Relaxed structures from a DFT study of these cases:
- the reaction Sn(tfac)3* + F* + Htfac(g) → Sn(tfac)4* + HF(g) (tfac = trifluoroacetylacetonate) at a top Sn atom (originally bonded to 5 O and 1 F) on fluorinated rutile SnO2(110), with 9.3 F per nm²
- the reaction Sn(tfac)4* → Sn vacancy + Sn(tfac)4(g) (tfac = trifluoroacetylacetonate) at a top Sn atom (originally bonded to 5 O and 1 F) on fluorinated rutile SnO2(110), with 9.3 F per nm²
- the reaction Sn* + 4 F* → Sn vacancy + SnF4(g) at a top Sn atom (originally bonded to 5 O and 1 F) on fluorinated rutile SnO2(110), with 9.3 F per nm²
- the reaction Sn* + 4 F* + 4 Htfac(g) → Sn vacancy + Sn(tfac)4(g) + 4 HF(g) (tfac = trifluoroacetylacetonate) at a top Sn atom (originally bonded to 5 O and 1 F) on fluorinated rutile SnO2(110), with 9.3 F per nm²
- a top Sn atom (originally bonded to 5 O and 1 F) carrying 3 tfac (the surface has 3 F fewer; tfac = trifluoroacetylacetonate) on fluorinated rutile SnO2(110), with 9.3 F per nm²
- a top Sn atom (originally bonded to 5 O and 1 F) carrying 4 tfac (the surface has 4 F fewer; tfac = trifluoroacetylacetonate) on fluorinated rutile SnO2(110), with 9.3 F per nm²

They can include metastable forms and reference structures, such as a clean host or a free molecule. Learned potentials proposed many of the starting structures, and made any amorphous part.

A slab (C20F32H16O92Sn48), relaxed in r2SCAN+rVV10 with the first 78 atoms held:
208
Lattice="11.7086 0 0 4.0184 10.9974 0 0 0 35" pbc="T T F"
F 2.622 1.834 6.001
F 5.241 3.667 6.001
F 7.865 5.499 6.001
F 10.487 7.33 6.001
F 13.108 9.16 6
F 4.019 10.996 6
F 7.162 0.92 6.77
F 9.783 2.751 6.77
F 12.404 4.586 6.769
F 3.317 6.419 6.77
F 5.939 8.251 6.77
F 8.559 10.085 6.769
Sn 11.705 0.003 7.896
Sn 2.618 1.837 7.897
Sn 5.239 3.67 7.898
Sn 7.86 5.502 7.898
Sn 10.481 7.336 7.897
Sn 13.102 9.168 7.897
O 9.626 0.187 8.003
O 4.697 1.655 8.011
O 12.247 2.02 8.004
O 7.318 3.487 8.01
O 3.159 3.853 8.006
O 9.939 5.321 8.011
O 5.781 5.686 8.006
O 12.56 7.154 8.012
O 8.402 7.519 8.005
O 3.473 8.987 8.01
O 11.023 9.352 8.005
O 6.094 10.82 8.011
Sn 5.851 0.004 8.1
Sn 8.472 1.837 8.101
Sn 11.093 3.67 8.098
Sn 13.714 5.503 8.1
Sn 4.627 7.336 8.1
Sn 7.248 9.169 8.099
O 7.161 0.921 9.353
O 9.782 2.755 9.352
O 12.402 4.587 9.352
O 3.316 6.42 9.352
O 5.937 8.254 9.352
O 8.558 10.087 9.352
O 11.704 0.006 9.982
O 2.617 1.838 9.983
O 5.239 3.671 9.983
O 7.86 5.503 9.983
O 10.481 7.336 9.983
O 13.102 9.17 9.983
Sn 1.308 0.92 11.277
Sn 3.929 2.753 11.277
Sn 6.55 4.586 11.278
Sn 9.171 6.419 11.278
Sn 11.792 8.252 11.277
Sn 14.413 10.085 11.277
O 9.217 0.772 11.363
Sn 7.162 0.921 11.416
O 5.106 1.071 11.364
O 11.839 2.604 11.364
Sn 9.783 2.753 11.415
O 7.727 2.903 11.363
O 2.751 4.437 11.364
Sn 12.404 4.586 11.414
O 10.348 4.736 11.364
O 5.373 6.27 11.362
Sn 3.317 6.42 11.415
O 12.969 6.569 11.362
O 7.994 8.103 11.363
Sn 5.938 8.252 11.415
O 3.882 8.402 11.363
O 10.614 9.936 11.362
Sn 8.559 10.085 11.415
O 6.503 10.235 11.362
O 11.706 0.004 12.594
O 2.618 1.837 12.595
O 5.239 3.671 12.595
O 7.86 5.504 12.595
O 10.482 7.336 12.595
O 13.102 9.169 12.594
O 7.16 0.921 13.394
O 9.764 2.741 13.448
O 8.578 10.1 13.45
O 12.408 4.59 13.455
O 3.315 6.418 13.463
O 5.935 8.25 13.454
Sn 2.614 1.847 14.639
Sn 7.852 5.511 14.638
Sn 10.489 7.328 14.636
Sn 4.018 10.992 14.639
O 9.669 0.145 14.684
O 4.654 1.698 14.694
O 12.265 1.983 14.697
O 7.293 3.544 14.691
Sn 5.245 3.663 14.66
Sn 11.083 3.662 14.729
O 3.184 3.83 14.714
O 9.91 5.35 14.697
O 5.795 5.658 14.712
O 12.547 7.182 14.717
O 8.429 7.489 14.695
O 3.451 9.008 14.708
Sn 7.26 9.178 14.726
Sn 13.097 9.178 14.659
O 11.048 9.295 14.688
O 6.076 10.854 14.696
Sn 5.899 0.037 14.763
Sn 8.425 1.804 14.762
Sn 13.715 5.503 14.784
Sn 4.628 7.337 14.774
O 7.16 0.922 16.007
O 9.759 2.746 16.01
O 8.578 10.093 16.016
O 12.382 4.568 16.066
O 3.33 6.418 16.087
O 5.966 8.264 16.065
O 2.593 1.857 16.72
O 7.837 5.547 16.724
O 10.481 7.302 16.715
O 4.039 10.97 16.719
O 5.256 3.661 16.759
O 13.088 9.19 16.751
Sn 1.297 0.926 17.963
Sn 3.935 2.724 18.01
Sn 9.681 2.679 18.006
Sn 6.577 4.571 18.013
Sn 9.172 6.414 17.967
Sn 11.766 8.256 17.997
Sn 14.396 10.121 18.019
Sn 8.663 10.175 18.01
O 11.785 2.562 18.117
O 2.771 4.402 18.079
Sn 12.382 4.562 18.137
O 10.292 4.7 18.131
O 12.937 6.583 18.071
Sn 5.96 8.296 18.128
O 3.884 8.446 18.09
O 6.548 10.28 18.124
O 5.421 6.277 18.16
Sn 3.313 6.423 18.154
O 8.032 8.137 18.185
O 9.434 0.784 18.425
O 10.51 9.688 18.436
O 4.879 1.07 18.45
O 7.825 3.133 18.464
F 13.144 9.074 19.328
F 4.175 10.913 19.348
F 2.439 1.93 19.35
F 5.196 3.745 19.353
F 7.828 5.698 19.361
F 10.508 7.124 19.352
H 7.429 1.555 19.922
F 12.408 4.528 20.062
F 3.295 6.428 20.08
H 11.168 10.848 20.122
O 5.833 8.519 20.194
C 7.177 0.789 20.67
H 8.255 7.904 20.723
H 6.203 1.051 21.076
F 7.753 10.769 21.16
C 6.175 7.918 21.259
O 9.236 0.037 21.482
C 7.611 7.625 21.552
C 8.216 0.773 21.715
H 7.751 6.568 21.784
O 3.361 8.966 21.752
O 11.07 1.844 21.898
H 10.743 4.345 21.998
O 5.192 10.891 22.033
C 1.948 0.895 22.235
C 5.198 7.494 22.181
C 3.881 7.893 22.216
C 3.418 0.479 22.262
F 4.251 1.523 22.332
C 11.986 2.644 22.275
C 1.614 2.212 22.429
H 7.899 8.193 22.441
H 12.411 4.737 22.482
F 13.375 7.087 22.545
H 2.385 2.941 22.626
C 11.591 4.036 22.606
Sn 14.891 10.826 22.699
F 3.262 5.647 22.788
H 5.482 6.683 22.841
C 8.017 1.561 22.877
H 7.076 2.087 22.933
C 2.918 6.934 22.949
F 7.681 10.685 23.322
H 11.279 4.03 23.657
O 13.391 9.667 23.789
C 8.88 1.706 23.936
O 10.04 1.204 24.121
F 2.962 7.166 24.29
O 4.323 10.36 24.397
F 11.622 7.909 24.926
F 7.259 3.15 24.966
C 13.343 9.528 25.042
C 8.452 2.566 25.13
F 11.038 9.974 25.222
F 9.353 3.537 25.358
C 11.966 9.052 25.527
C 3.937 10.121 25.597
C 14.353 9.745 25.967
F 8.388 1.808 26.237
H 5.889 9.696 26.304
C 5.009 10.256 26.626
H 1.288 0.309 26.681
F 11.921 8.852 26.853
H 14.145 9.571 27.01
H 4.687 9.919 27.607

A slab (C20F32H16O92Sn48), relaxed in r2SCAN+rVV10 with the first 78 atoms held:
208
Lattice="11.7086 0 0 4.0184 10.9974 0 0 0 35" pbc="T T F"
F 2.622 1.834 6.001
F 5.241 3.667 6.001
F 7.865 5.499 6.001
F 10.487 7.33 6.001
F 13.108 9.16 6
F 4.019 10.996 6
F 7.162 0.92 6.77
F 9.783 2.751 6.77
F 12.404 4.586 6.769
F 3.317 6.419 6.77
F 5.939 8.251 6.77
F 8.559 10.085 6.769
Sn 11.705 0.003 7.896
Sn 2.618 1.837 7.897
Sn 5.239 3.67 7.898
Sn 7.86 5.502 7.898
Sn 10.481 7.336 7.897
Sn 13.102 9.168 7.897
O 9.626 0.187 8.003
O 4.697 1.655 8.011
O 12.247 2.02 8.004
O 7.318 3.487 8.01
O 3.159 3.853 8.006
O 9.939 5.321 8.011
O 5.781 5.686 8.006
O 12.56 7.154 8.012
O 8.402 7.519 8.005
O 3.473 8.987 8.01
O 11.023 9.352 8.005
O 6.094 10.82 8.011
Sn 5.851 0.004 8.1
Sn 8.472 1.837 8.101
Sn 11.093 3.67 8.098
Sn 13.714 5.503 8.1
Sn 4.627 7.336 8.1
Sn 7.248 9.169 8.099
O 7.161 0.921 9.353
O 9.782 2.755 9.352
O 12.402 4.587 9.352
O 3.316 6.42 9.352
O 5.937 8.254 9.352
O 8.558 10.087 9.352
O 11.704 0.006 9.982
O 2.617 1.838 9.983
O 5.239 3.671 9.983
O 7.86 5.503 9.983
O 10.481 7.336 9.983
O 13.102 9.17 9.983
Sn 1.308 0.92 11.277
Sn 3.929 2.753 11.277
Sn 6.55 4.586 11.278
Sn 9.171 6.419 11.278
Sn 11.792 8.252 11.277
Sn 14.413 10.085 11.277
O 9.217 0.772 11.363
Sn 7.162 0.921 11.416
O 5.106 1.071 11.364
O 11.839 2.604 11.364
Sn 9.783 2.753 11.415
O 7.727 2.903 11.363
O 2.751 4.437 11.364
Sn 12.404 4.586 11.414
O 10.348 4.736 11.364
O 5.373 6.27 11.362
Sn 3.317 6.42 11.415
O 12.969 6.569 11.362
O 7.994 8.103 11.363
Sn 5.938 8.252 11.415
O 3.882 8.402 11.363
O 10.614 9.936 11.362
Sn 8.559 10.085 11.415
O 6.503 10.235 11.362
O 11.706 0.004 12.594
O 2.618 1.837 12.595
O 5.239 3.671 12.595
O 7.86 5.504 12.595
O 10.482 7.336 12.595
O 13.102 9.169 12.594
O 7.165 0.918 13.398
O 9.768 2.738 13.45
O 5.936 8.246 13.442
O 8.593 10.105 13.447
O 12.411 4.585 13.461
O 3.304 6.405 13.461
Sn 2.614 1.846 14.637
Sn 7.854 5.509 14.642
Sn 10.489 7.327 14.643
Sn 4.022 10.988 14.635
O 9.673 0.141 14.698
O 4.655 1.697 14.69
O 12.267 1.979 14.708
O 7.293 3.545 14.69
Sn 5.248 3.661 14.663
Sn 11.082 3.661 14.737
O 3.185 3.829 14.727
O 9.91 5.352 14.697
O 5.794 5.658 14.709
O 12.545 7.179 14.716
Sn 4.616 7.327 14.744
O 8.428 7.492 14.69
O 3.452 9.003 14.694
Sn 7.271 9.184 14.695
Sn 13.096 9.175 14.663
O 11.046 9.295 14.698
O 6.082 10.851 14.673
Sn 5.901 0.039 14.775
Sn 8.429 1.803 14.771
Sn 13.709 5.498 14.802
O 7.155 0.929 16.015
O 9.752 2.76 16.014
O 5.962 8.273 16.01
O 8.56 10.097 16.027
O 12.377 4.568 16.078
O 3.332 6.429 16.096
O 2.612 1.822 16.717
O 7.833 5.559 16.729
O 10.472 7.31 16.728
O 4.084 10.927 16.707
O 5.261 3.664 16.763
O 13.108 9.157 16.752
Sn 1.297 0.927 17.96
Sn 3.94 2.723 18.008
Sn 9.672 2.676 18.019
Sn 6.588 4.568 18.03
Sn 9.174 6.406 17.988
Sn 5.967 8.272 18.014
Sn 11.769 8.256 18.017
Sn 14.413 10.115 18.006
Sn 8.672 10.162 18.03
O 11.778 2.557 18.102
O 2.763 4.396 18.078
O 10.287 4.696 18.133
O 5.432 6.286 18.144
O 12.937 6.579 18.085
O 3.923 8.443 18.135
Sn 12.372 4.558 18.161
Sn 3.311 6.413 18.175
O 8.009 8.128 18.187
O 6.534 10.241 18.226
O 9.412 0.763 18.298
O 4.85 1.056 18.483
O 7.819 3.125 18.467
O 10.522 9.698 18.451
F 2.423 1.963 19.318
F 5.183 3.758 19.347
F 13.186 9.067 19.318
F 4.163 10.938 19.321
F 7.824 5.712 19.374
F 10.507 7.13 19.357
H 7.586 0.72 19.709
F 12.347 4.539 20.085
F 3.344 6.422 20.088
F 5.852 8.251 20.367
C 7.425 0.73 20.789
H 6.405 0.408 20.994
F 7.773 9.086 21.008
H 7.572 1.758 21.129
H 10.214 4.825 21.308
O 9.659 0.246 21.395
C 6.511 8.915 21.422
H 2.145 3.658 21.521
C 12.44 10.86 21.472
H 8.579 4.241 21.693
H 3.584 0.335 21.805
H 3.677 2.746 21.75
C 5.774 10.219 21.75
C 2.509 0.37 21.895
O 4.528 10.072 21.852
C 1.869 1.617 22.04
H 11.029 9.346 22.005
O 12.311 1.729 22.102
C 2.653 2.881 22.096
C 9.513 4.601 22.122
F 11.896 6.843 22.113
C 12.055 9.677 22.088
F 6.506 8.057 22.42
O 9.836 2.346 22.699
H 9.355 5.527 22.674
C 12.99 8.866 22.737
Sn 10.903 0.428 23.044
C 10.145 3.54 22.966
H 2.681 3.214 23.138
C 12.533 7.449 23.132
O 14.156 9.175 23.052
F 13.547 6.677 23.507
C 11.046 3.921 23.983
H 11.206 4.97 24.172
F 11.656 7.51 24.163
O 9.323 0.345 24.43
O 4.388 10.285 24.409
O 11.678 1.726 24.674
C 11.702 2.992 24.757
F 2.181 3.097 25.643
C 4.028 9.877 25.551
F 11.101 10.291 25.587
C 13.412 10.747 25.555
H 5.701 8.571 25.659
C 12.618 3.477 25.886
F 12.618 4.808 26.034
C 14.462 10.067 26.131
C 5.078 9.157 26.332
C 12.083 10.849 26.312
F 7.743 1.136 26.516
H 5.718 9.905 26.809
F 12.256 2.933 27.056
H 4.653 8.523 27.107
H 14.297 9.64 27.108
F 12.108 10.238 27.504

A slab (C20F32H16O92Sn48), relaxed in r2SCAN+rVV10 with the first 78 atoms held:
208
Lattice="11.7086 0 0 4.0184 10.9974 0 0 0 35" pbc="T T F"
F 2.622 1.834 6.001
F 5.241 3.667 6.001
F 7.865 5.499 6.001
F 10.487 7.33 6.001
F 13.108 9.16 6
F 4.019 10.996 6
F 7.162 0.92 6.77
F 9.783 2.751 6.77
F 12.404 4.586 6.769
F 3.317 6.419 6.77
F 5.939 8.251 6.77
F 8.559 10.085 6.769
Sn 11.705 0.003 7.896
Sn 2.618 1.837 7.897
Sn 5.239 3.67 7.898
Sn 7.86 5.502 7.898
Sn 10.481 7.336 7.897
Sn 13.102 9.168 7.897
O 9.626 0.187 8.003
O 4.697 1.655 8.011
O 12.247 2.02 8.004
O 7.318 3.487 8.01
O 3.159 3.853 8.006
O 9.939 5.321 8.011
O 5.781 5.686 8.006
O 12.56 7.154 8.012
O 8.402 7.519 8.005
O 3.473 8.987 8.01
O 11.023 9.352 8.005
O 6.094 10.82 8.011
Sn 5.851 0.004 8.1
Sn 8.472 1.837 8.101
Sn 11.093 3.67 8.098
Sn 13.714 5.503 8.1
Sn 4.627 7.336 8.1
Sn 7.248 9.169 8.099
O 7.161 0.921 9.353
O 9.782 2.755 9.352
O 12.402 4.587 9.352
O 3.316 6.42 9.352
O 5.937 8.254 9.352
O 8.558 10.087 9.352
O 11.704 0.006 9.982
O 2.617 1.838 9.983
O 5.239 3.671 9.983
O 7.86 5.503 9.983
O 10.481 7.336 9.983
O 13.102 9.17 9.983
Sn 1.308 0.92 11.277
Sn 3.929 2.753 11.277
Sn 6.55 4.586 11.278
Sn 9.171 6.419 11.278
Sn 11.792 8.252 11.277
Sn 14.413 10.085 11.277
O 9.217 0.772 11.363
Sn 7.162 0.921 11.416
O 5.106 1.071 11.364
O 11.839 2.604 11.364
Sn 9.783 2.753 11.415
O 7.727 2.903 11.363
O 2.751 4.437 11.364
Sn 12.404 4.586 11.414
O 10.348 4.736 11.364
O 5.373 6.27 11.362
Sn 3.317 6.42 11.415
O 12.969 6.569 11.362
O 7.994 8.103 11.363
Sn 5.938 8.252 11.415
O 3.882 8.402 11.363
O 10.614 9.936 11.362
Sn 8.559 10.085 11.415
O 6.503 10.235 11.362
O 11.706 0.004 12.594
O 2.618 1.837 12.595
O 5.239 3.671 12.595
O 7.86 5.504 12.595
O 10.482 7.336 12.595
O 13.102 9.169 12.594
O 7.165 0.918 13.398
O 9.768 2.738 13.45
O 5.936 8.246 13.442
O 8.594 10.104 13.447
O 12.411 4.585 13.46
O 3.304 6.405 13.462
Sn 2.615 1.845 14.638
Sn 7.855 5.509 14.642
Sn 10.489 7.327 14.643
Sn 4.022 10.988 14.635
O 9.674 0.141 14.697
O 4.655 1.697 14.69
O 12.267 1.979 14.708
O 7.294 3.545 14.69
Sn 5.248 3.661 14.663
Sn 11.082 3.661 14.737
O 3.185 3.828 14.727
O 9.911 5.352 14.697
O 5.795 5.658 14.709
O 12.546 7.179 14.716
Sn 4.616 7.327 14.744
O 8.428 7.492 14.69
O 3.452 9.003 14.694
Sn 7.271 9.183 14.695
Sn 13.097 9.175 14.663
O 11.047 9.295 14.699
O 6.083 10.851 14.673
Sn 5.901 0.039 14.775
Sn 8.429 1.803 14.77
Sn 13.71 5.497 14.802
O 7.156 0.929 16.015
O 9.753 2.759 16.013
O 5.962 8.273 16.01
O 8.56 10.097 16.027
O 12.378 4.568 16.079
O 3.333 6.428 16.096
O 2.613 1.821 16.717
O 7.835 5.558 16.729
O 10.472 7.31 16.727
O 4.085 10.927 16.708
O 5.262 3.662 16.763
O 13.111 9.158 16.752
Sn 1.297 0.926 17.962
Sn 3.94 2.721 18.008
Sn 9.674 2.676 18.018
Sn 6.589 4.566 18.029
Sn 9.175 6.405 17.988
Sn 5.968 8.27 18.014
Sn 11.77 8.256 18.013
Sn 14.415 10.114 18.008
Sn 8.673 10.161 18.029
O 11.779 2.558 18.106
O 2.762 4.394 18.078
O 10.287 4.696 18.13
O 5.435 6.284 18.139
O 12.939 6.58 18.084
O 3.924 8.442 18.136
Sn 12.373 4.56 18.162
Sn 3.313 6.411 18.174
O 8.011 8.127 18.186
O 6.534 10.239 18.227
O 9.415 0.763 18.3
O 10.523 9.698 18.449
O 4.851 1.055 18.483
O 7.82 3.123 18.465
F 2.425 1.961 19.32
F 5.185 3.756 19.346
F 13.184 9.069 19.318
F 4.164 10.936 19.324
F 7.827 5.71 19.374
F 10.511 7.13 19.357
H 7.592 0.717 19.694
F 12.337 4.556 20.087
F 3.353 6.414 20.085
F 5.864 8.22 20.363
C 7.422 0.732 20.773
H 6.397 0.424 20.971
F 7.773 9.076 21.012
H 7.58 1.759 21.111
O 9.644 0.217 21.397
H 10.17 4.838 21.436
C 6.512 8.89 21.423
H 2.072 3.629 21.517
C 12.422 10.854 21.466
H 3.613 2.734 21.75
H 8.558 4.142 21.733
C 5.757 10.183 21.75
H 3.552 0.324 21.805
C 2.476 0.344 21.891
O 4.513 10.017 21.853
C 1.818 1.583 22.03
H 10.975 9.38 22.022
O 12.259 1.674 22.084
C 2.586 2.856 22.091
C 12.008 9.682 22.096
C 9.457 4.529 22.211
F 6.514 8.028 22.418
O 9.797 2.269 22.766
H 9.227 5.413 22.805
F 13.306 6.534 22.822
F 11.233 7.164 22.845
C 12.922 8.871 22.765
C 10.117 3.461 23.027
Sn 10.887 0.354 23.066
H 2.607 3.187 23.134
O 14.108 9.151 23.05
C 12.477 7.485 23.256
C 11.056 3.836 24.012
H 11.23 4.884 24.194
O 4.382 10.186 24.406
O 9.333 0.278 24.486
F 12.473 7.445 24.602
O 11.708 1.636 24.674
C 11.737 2.903 24.758
C 4.021 9.733 25.53
F 2.232 2.939 25.614
F 11.113 10.18 25.602
C 13.423 10.64 25.588
H 4.993 7.88 25.772
C 12.69 3.38 25.86
F 12.749 4.713 25.968
H 6.029 9.276 26.061
C 14.47 9.934 26.136
C 5.03 8.876 26.224
C 12.094 10.715 26.349
F 7.75 0.993 26.597
F 12.319 2.886 27.051
H 14.304 9.47 27.095
H 4.826 8.778 27.288
F 12.118 10.063 27.518
